gaseous Hacnac, name: 4-methylamino-3-penten-2-one by G0W0@ωB97X-D3(BJ)//ωB97X-D3(BJ) => binding energy of occupied level 7 (counted from the highest, with levels of like energy grouped) 13.7 eV, binding energy of occupied level 8 (counted from the highest, with levels of like energy grouped) 14.3 eV, binding energy of occupied level 9 (counted from the highest, with levels of like energy grouped) 14.6 eV, binding energy of occupied level 10 (counted from the highest, with levels of like energy grouped) 14.7 eV, binding energy of occupied level 11 (counted from the highest, with levels of like energy grouped) 14.7 eV, binding energy of occupied level 12 (counted from the highest, with levels of like energy grouped) 15.9 eV